Compound; Space group; Case; Functional; Remark; Result
TiAu4; I4/m; +1.6% biaxial strain in the (110) plane; PET-OMAD-S (machine-learned potential); -; "E_strain 4.733 meV per atom; average of the two in-plane principal stresses (tension taken as positive) 2.882 GPa"
Mg2Y3Sc; P4/mmm; ε_[100] = -3%, uniaxial; PET-OMAD-S (machine-learned potential); -; frequency of the lowest Γ-point optical mode (negative values denote imaginary frequencies) 77.97 cm-1
PbC2O4; C2/c; lattice parameters set to SnC2O4 values; r²SCAN+rVV10; -; "average nearest-neighbour interatomic distance 1.420 angstrom; avg. NN distance at the Pb site (4 neighbors) 2.450 angstrom"
Al3Au2Zn; P4/mmm; -; GGA-PBEsol; -; frequency of the lowest Γ-point optical mode (negative values denote imaginary frequencies) 39.17 cm-1
Cu2GaScTe4; I-4; lattice parameters set to Cu2GaAlTe4 values; GW (G0W0 from r²SCAN); -; theoretical min. direct gap 1.644 eV
SiGe; P3m1; biaxial ε_∥ = +1.5%, (0001) plane; r2SCAN meta-GGA; -; atomic volume 21.8 Å³ per atom
GaAl2B2N5; Cm; +3.6% shear, axes [001] and [010]; PET-MAD-S 1.6 (machine-learned potential); -; "E_strain 6.179 meV per atom; shear stress 6.278 GPa"
InAl2P2Sb; P3m1; lattice parameters set to GaAl2P2Sb values; GGA-PBEsol; -; electronic density of states near the Fermi level (within about 0.2 eV) 0.169 states/eV per atom
LiRhS2; P-3m1; -; WC; -; atomic volume 15.6 Å³ per atom
Mg4Cl3FAt4; I-42m; -; r²SCAN+D3(BJ); -; effective mass of electrons 0.22 m0
Sn3TeS2Se3; P3m1; on the lattice of Pt3TeS2Se3; LDA (VWN); -; electronic density of states near the Fermi level (within about 0.2 eV) 0.221 states/eV per atom
TeSeO6; R-3; -; AM05; doubtful; "one-third of the trace of the high-frequency dielectric tensor 6.009; static refractive index n(0) averaged over directions 2.451"